Calculated properties

Within hybrid DFT (HSE06), an added S atom (bonded to 3 Ga at 2.23 to 2.26 Å; 0.6 Å into the GaN from the interface at the N face (000-1) of GaN) at an N dangling bond (backed by three Ga) with S in place of the N (charge +1; spin moment 1 μB; 0.6 Å into the GaN from the interface at the N face (000-1) of GaN) in a stack of Al2SiO5-on-GaN heterostructure with (0001) substrate orientation (remark: one small model of the interface; its carriers may lie in a trap of the stack's own) is found to have a ground-state S partial charge from intrinsic atomic orbitals of -0.15 e.
Within PBEsol ΔSCF on HSE06 geometries, an O atom (bonded to 1 Si at 1.60 Å and 1 In at 2.15 Å with an angle of 130°; 4.0 Å from the defect's centre; 0.5 Å into the amorphous SiO2 from the interface) at an O vacancy with 2 N in place of 2 O beside it (charge 0; 1.3 Å into the amorphous InGaZnO4 from the interface) in a stack of SiO2 on InGaZnO4 (both amorphous, model 2) (remark: atoms' shifts narrowly missed their lab check; one small model of the interface; includes a wider rearrangement of the stack; atoms move off their sites) is found to have an O 1s binding energy shift with respect to the same atom without the defect of 0.40 eV, a ΔEB^initial(O 1s) vs. the same atom without the defect of 0.69 eV and an O 1s ΔBE, final-state part (with defect minus without, same atom) of -0.29 eV.
the homogeneous gas reaction Sn(CH3)4 + Cl → Sn(CH2)(CH3)3 + HCl (abstraction by Cl) was studied in transition-state theory with Eckart tunneling on r2SCAN-D4//ωB97X-D3(BJ), where its log₁₀ of the rate coefficient in cm³ molecule⁻¹ s⁻¹ at 100 °C in the high-pressure limit equals -9.4, its log₁₀ of the rate coefficient in cm³ molecule⁻¹ s⁻¹ at 200 °C in the high-pressure limit equals -9.3, its log₁₀ of the rate coefficient in cm³ molecule⁻¹ s⁻¹ at 300 °C in the high-pressure limit equals -9.3 and its log₁₀ of the rate coefficient in cm³ molecule⁻¹ s⁻¹ at 400 °C in the high-pressure limit equals -9.3.
The etch step (*Ge)2(*SiH)Ge• + CH3Cl(g) → (*Ge)2(*SiH)GeCl + CH3(g) (the dangling bond taking Cl from CH3Cl) on hydrogen-passivated Si0.5Ge0.5(100)-2×1 surface with a single H bonded to every dimer atom (in-plane cell area of 1.22 nm²) was studied in HSE06-D3(BJ)//r2SCAN+rVV10 with a ωB97M-V cluster correction (remark: not checked against measurements; one random arrangement of the alloy), where its reactant adsorption energy (negative if bound) equals -0.28 eV, its ΔE_rxn with reactants and products at infinite separation equals -0.01 eV, its energy of reaction from infinitely separated reactants to surface-bound products prior to desorption equals -0.06 eV and its desorption energy E_des of the volatile product equals 0.05 eV.
Interstitial Mn in PbZrO3 in Pbam was studied in r2SCAN with HSE06 band edges (remark: a lower state may be missing; a charge may not be stable; a further charge may be stable), where its minimum stable charge q_min equals -5 e.
the aqueous cleavage of the Al-N bond of AlF2(H2O)-NHAl(OH)2(H2O) (a cluster model of AlN) by F⁻ (3 further explicit waters, etchant at 1 mol/L, a path on which the metal first binds the new group) was studied in PBE0-D3(BJ)/SMD//B3LYP-D4 (remark: this method missed its lab check; includes the metal's uptake of water; the metal may hold too few waters; forms with a further bridge, which can be much lower, were left out), where its Gibbs free energy of the reactant complex relative to the separated reactants at 25 °C equals -7.6 kJ/mol, its ΔG_TS1 vs. isolated reactants (Al–F bond making plus 2 H transfers, T = 25 °C) equals 14.4 kJ/mol, its G(intermediate) − G(separated reactants) at 25 °C (bond intact, new non-aqua ligand on the metal) equals -26.1 kJ/mol, its Gibbs energy at 25 °C of the second transition state, where the aluminum–nitrogen bond breaks, referenced to infinitely separated reactants equals 14.8 kJ/mol and its relative Gibbs energy of the post-reaction complex (25 °C, separated reactants as zero) equals -72.5 kJ/mol.
the F-decorated V_O near the interface of SiO2 on Si0.75Ge0.25(001) strained to match Si (in the Si0.75Ge0.25, 0.3 Å away from interface 1) was studied in hybrid DFT (HSE06) (remark: one site in one model; not checked against measurements), where its energy of reaction for passivation, with the atomic chemical potential fixed by F2 molecules and EF at the centre of the Si0.75Ge0.25 band gap (negative if energy is released) equals -3.65 eV and its defect passivation reaction energy from HF evolving 1/2 H2, exothermic negative, EF at midgap of Si0.75Ge0.25 equals -0.74 eV.
An ordered monolayer of the thiol C11H24S (R-SH → RS* + ½ H2, R = undecyl) on bare Ni(111) (4.81 molecules per nm², 1 per cell) was studied in rev-vdW-DF2 (remark: this kind of calculation missed its lab check; such tilts were far too large), where its chain tilt with respect to the substrate normal equals 35 degrees.
Within rev-vdW-DF2, an ordered monolayer of the amine C8H19N (R-NH2 → RNH2*, R = octyl) on clean aluminum (111) surface (3.63 molecules/nm², 1 per cell) (remark: not checked against measurements) is found to have a substrate work function before coating of 4.25 eV.
A surface Hf atom (bonded to 4 O and 2 F, and to Cl of the adsorbate; 1.0 Å below the adsorbate-free surface's top heavy atom; Hf-O 1.93 to 2.24 Å, Hf-F 2.09 to 2.12 Å, Hf-adsorbate Cl 2.97 Å) beside intact adsorbed AlCl3 on fluorinated m-HfO2(001) with 7.6 bridging F/nm² (surface coverage 0.95 nm⁻²) was studied in r2SCAN ΔSCF on r2SCAN+rVV10 geometries (remark: its lab check passed, but had no case like this; one of several forms of this termination; the surface is metastable, as it has a lower form; its calibration, in a metal, may not carry over; less sure for a transition metal in a compound), where its Hf 4f7/2 core ionization energy (relative to the vacuum level of the surface with no adsorbate, calibrated using one experimental peak) equals 22.75 eV.
An O atom (bonded to 1 Ga and 2 Zn; 3.77 Å from the defect) at interstitial H (charge -1; as H on metal; nearest metals Zn at 1.6 Å, Zn at 2.0 Å, Zn at 3.2 Å, Ga at 3.2 Å and Zn at 3.5 Å) in amorphous gallium zinc oxide with an atomic Ga:Zn ratio of 1:1 was studied in DFT (r2SCAN) (remark: such values missed their lab check; a learned potential made the glass; usually not the lowest form at this charge), where its electric quadrupole coupling constant C_Q of the O-17 nucleus equals 4.26 MHz and its electric field gradient asymmetry parameter equals 0.65.
Within DD-r2SCAN, an oxygen-vacancy complex in cubic diamond (C) (total magnetization (μB): 3 for q = -1, 2 for q = -2) (remark: the spin is unsure) is found to have a (−/2−) charge transition level above the VBM of 5.10 eV and a (−/2−) charge transition level below the CBM of 0.48 eV.
A beryllium-on-arsenic substitution in As2Se3 in C2/m, no. 12 (Wyckoff position 4i, 6-fold coordinated by Se, average bond length 2.68 Å) was studied in DD-RSH-CAM (remark: a charge may not be stable; this method missed its lab check), where its (+/−) charge transition level above the VBM equals 0.10 eV and its (+/−) charge transition level below the CBM equals 0.83 eV.
Within DFT (r2SCAN), an O atom (bonded to 3 In and 1 Ga; 3.32 Å from the defect) at interstitial H (charge +1; as a hydroxyl; nearest metals Zn at 2.3 Å, Zn at 2.4 Å, Zn at 2.5 Å, Ga at 2.6 Å and In at 2.9 Å) in amorphous InGaZnO4 (cooled at 3 K/ps) (remark: not checked against measurements; a learned potential made the glass; includes a lasting rearrangement of the glass; without the cell's charged background, about 0.2 eV higher per unit of positive charge; with the core hole its sign may differ) is found to have an initial-state O 1s core-level binding energy shift relative to the O average in the defect-free film of 0.08 eV and an initial-state chemical shift of the O 1s XPS binding energy from the same atom's defect-free value of 0.03 eV.
the gas-phase ligand exchange Ta(N(CH3)2)5 + Si2H6 → TaH(N(CH3)2)4 + CH3N(CH3)SiH2SiH3 was studied in ωB97M-V//ωB97X-D3(BJ) (remark: not checked against measurements), where its enthalpy of the singlet transition state relative to the separated reactants at 298 K equals 34.4 kJ/mol.
The reaction O-H* + O-Zn(OH)* → (O)2Zn* + H2O (condensation; following O-H* + ZnMe2 → O-ZnMe* + CH4 and then O-ZnMe* + H2O → O-Zn(OH)* + CH4; the grafted Zn is bonded to one O and one OH of the surface) on hydroxylated wurtzite ZnO(0001) with 5.6 bridging OH/nm² (surface supercell of 1.08 nm²) was studied in r2SCAN+rVV10 (remark: not checked against measurements; may be largely strain; the polar slab has an unscreened field), where its activation energy equals 1.16 eV, its activation energy of the reverse reaction starting from the adsorbed products equals 0.00 eV and its overall kinetic barrier for reaction and desorption (largest cumulative climb between any state and a later one) equals 2.03 eV.
a shorted capacitor of wurtzite Al0.67Sc0.33N (0001) between Pt(111) electrodes (8 cation planes thick, ordered alloy with zigzag chains of the rarer cation, fcc Pt strained to fit the film, abrupt single-domain model, with Mo in place of the metal of the electrode's first plane at its top interface, polarized away from the top interface, planes counted from the interface that the polarization points away from) was studied in r2SCAN+rVV10 (remark: not checked against measurements; an electrode reconstructed), where its layer-resolved density of states at EF for cation layer 7 equals 0.0087 per eV per cation and its layer-resolved density of states at EF for cation layer 8 equals 0.019 per eV per cation.
Within DFT (r2SCAN), Rh on B's site in zinc-blende BP in F-43m is found to have a distance between Rh and its nearest neighbor P in the -1 charge state of 2.16 angstrom and an off-centre displacement of the Rh atom at charge -1 of 0.29 angstrom.
gaseous Sn(SMe)4 (name: tetrakis(methanethiolato)tin) was studied in binary-encounter-Bethe (BEB) theory on G0W0 levels//ωB97X-D3(BJ) (remark: not checked against measurements), where its electron energy at which the ionization cross section peaks equals 62 eV.
The reaction Si-C + H2S → Si-SH + H-C of one molecule with one Si-C bond in amorphous organosilicate dielectric (SiCOH) with a CH2 bridge fraction of 0.25 (model composition Si32C16O48H32) (scission of a representative 1.86 Å bond, with 2 O and 2 C around the attacked silicon and 2 H and 2 Si around the leaving carbon, whose other bonds lie 107°, 110° and 115° from it) was studied in r2SCAN+rVV10 (remark: not checked against measurements; the glass is a bond-switching model), where its energy of the pre-reaction complex relative to the gas-phase molecule and the bare glass equals -0.48 eV.
The reaction Hf-O + H2 → Hf-H + H-O of one molecule with one Hf-O bond in a-HfAl2O5 (attack at the Hf of one HfO7 unit, on a typical 2.11 Å bond whose leaving O is linked to 2 Al and 1 Hf at 100° and 101° to it) was studied in rev-vdW-DF2 on r2SCAN+rVV10 geometries (remark: barely checked against measurements; a learned potential made the glass; other bonds change too; probably about 0.2 eV too low, to judge by coupled cluster on molecules; the search is unsure in glasses with a metal; the attacked bond doesn't fully break), where its TS energy (relative to the isolated molecule and bare glass) equals 2.59 eV and its energy barrier relative to the most stable pre-reaction complex at the bond equals 1.75 eV.
Within hybrid DFT (HSE06), a gallium-on-aluminum substitution adjacent to a lithium-on-aluminum substitution in AlN (charge -1, spin 1/2, about Cs symmetry, nucleus: Ga with 4 N at 1.92 to 1.97 Å, part of the defect, 1.93 Å from the atom with the most spin) is found to have a ⁶⁹Ga quadrupolar coupling constant CQ of 17.6 MHz, an asymmetry parameter η of 0.35, a net spin within the atom's Voronoi cell of -0.006 electrons, a s contribution to the site's PAW-sphere spin magnetisation of -0.005 electrons, a p-projected spin magnetization within the atom's PAW sphere of -0.011 electrons and an integrated d spin density inside the atomic PAW sphere of 0.008 electrons.
Within transition-state theory on r2SCAN+rVV10, the reaction O-La(iPrCp)2* + O3 → O-La(iPrCp)(iPrCpO3)* (oxidant's insertion; following O-H* + La(iPrCp)3 → O-La(iPrCp)2* + iPrCpH; the grafted La is bonded to two O and two OH of the surface) on SiO2(101) surface (α-cristobalite) bearing 4.9 OH/nm² as single silanols (surface supercell of 1.63 nm²) (remark: not checked against measurements; a barrierless path may exist; a higher saddle may lie on the way; an electron probably moves on adsorption; one determinant describes ozone poorly; the reference surface relaxed to a lower form; the surface has already gained unpaired spins) is found to have a base-10 logarithm of the rate constant (s⁻¹) at 100 °C, with the adsorbed state as the initial state of -0.1, a base-10 logarithm of the rate constant (s⁻¹) at 200 °C, with the adsorbed state as the initial state of 2.4, a base-10 logarithm of the rate constant (s⁻¹) at 300 °C, with the adsorbed state as the initial state of 4.1 and a base-10 logarithm of the rate constant (s⁻¹) at 400 °C, with the adsorbed state as the initial state of 5.3.
An In atom (bonded to 5 O; 3.66 Å from the defect) at an O vacancy holding one H (charge +1; as H on metal; the missing O was bonded to 3 In and 1 Zn; nearest metals In at 2.3 Å, In at 2.4 Å, In at 2.4 Å, Zn at 2.7 Å and In at 2.9 Å) in amorphous indium zinc oxide with an atomic In:Zn ratio of 2:1 was studied in DFT (r2SCAN) (remark: such values missed their lab check, which had only other elements; a learned potential made the glass; the structure isn't a minimum in HSE06; includes a lasting rearrangement of the glass; the sign means little, as η is near 1), where its quadrupole coupling constant C_Q of ¹¹⁵In equals 97 MHz and its electric field gradient asymmetry parameter equals 0.91.